Computed values

crystal & symmetry & case & theory & result \\
\hline
IrLaGe$_{2}$ & - & (001)-oriented film, ~9 Å thick, outermost Ir replaced by Ni & HSE06 & calculated VBM–CBM gap 0.00 eV \\
InCuRhZr & F$\bar{4}$3m & (110) surface plane, film 4.5 angstroms in thickness & r²SCAN & D(E) averaged from about 0.2 eV below to about 0.2 eV above E$_{F}$ 1.147 states/eV per atom \\